Calculated properties

| formula | space group | method | remark | formation energy [eV/atom] | measured |
|---|---|---|---|---|---|
| MgCd2Hg2S5 | Imm2, no. 44 | r²SCAN+D3(BJ)-ATM+SOC | doubtful: it includes the strain energy of another functional's geometry | -0.79 | - |
| Mg12Zn2InGa3 | P-6, no. 174 | DFT-PBEsol | - | -0.11 | - |
| Hf6PtTe2 | P-62m, no. 189 | PET-OMat-S (machine-learned potential) | - | -0.52 | - |
| BaAg2VS4 | I222 | DFT-r2SCAN | doubtful: it includes the strain energy of another functional's geometry | -1.07 | - |
| CaAuSb | P6_3mc, no. 186 | PET-MAD-S 1.6 (machine-learned potential) | - | -0.91 | - |
| OsAlO4 | P2_1/c, no. 14 | SCAN+rVV10 | doubtful: it includes the strain energy of another functional's geometry | -2.04 | - |
| Ag3Cu2 | I4/mmm, no. 139 | DFT-r2SCAN | - | 0.06 | - |
| NbMoSi | Pnma, no. 62 | DFT-HSE06 | doubtful: it includes the strain energy of another functional's geometry | -0.57 | - |
| Sr3BeN2O | P4/mmm, no. 123 | DFT-HSE06 | - | -1.36 | - |
| Co2Zr2TiGe4 | Cm, no. 8 | r²SCAN+rVV10 | doubtful: it includes the strain energy of another functional's geometry | -0.59 | - |
| Fe2Pt2Ni5 | C2/m | MS-B86bl | doubtful: it includes the strain energy of another functional's geometry | -0.09 | - |
| In6GaAs3Sb4 | Cm, no. 8 | DFT-r2SCAN | - | -0.28 | - |
| La6SeSO6 | R3, no. 146 | DFT-PBEsol | - | -3.10 | - |
| Cs3RbNa2As2 | P3m1, no. 156 | DFT-HSE06 | - | -0.37 | - |
| Y2Nb2C3 | C2/m, no. 12 | MACE-MPA-0 (machine-learned potential) | - | -0.51 | - |
| LaCuGa3 | I4mm, no. 107 | DFT (LDA) | - | -0.59 | - |
| Sr3Zn6Al3Si2Ge | C2, no. 5 | DFT-PBEsol | - | -0.35 | - |
| ZrAg2 | I4/mmm, no. 139 | PET-OMAD-S (machine-learned potential) | - | -0.09 | - |
| aluminium sulfide (Al2S3) | I4_1md, no. 109 | DFT-r2SCAN | - | -1.24 | Al2S3 (P61): formation enthalpy = -724 kJ/mol (single crystal, 298 K) |
| KGeVCl6 | P312, no. 149 | DFT-HSE06 | - | -1.50 | - |
| SnC2N4 | Pn-3m, no. 224 | DFT (LDA) | doubtful: it includes the strain energy of another functional's geometry | 0.40 | - |
| Zr2Ta3Si4 | P2_1/c, no. 14 | r²SCAN+SOC | doubtful: it includes the strain energy of another functional's geometry | -0.87 | - |
| Y2Zr2N3 | C2/m, no. 12 | OFR2 | doubtful: it includes the strain energy of another functional's geometry | -1.72 | - |
| zinc tantalate (ZnTa2O6) | Imm2, no. 44 | DFT-HSE06 | - | -2.60 | - |